Calculated properties

crystal & case & functional & remark & lowest-energy charge state throughout the 4H-SiC gap [e] \\
\hline
Si dangling bond (backed by three O) with added NH2 near the interface of SiO2 on the polar faces of 4H-SiC & 4.6 Å into the amorphous SiO2 from interface 1, the Si face (0001) of 4H-SiC against SiO2 & r2SCAN & one site in one model; shallow levels aren't counted; a lower structure may be missing & 0.00 \\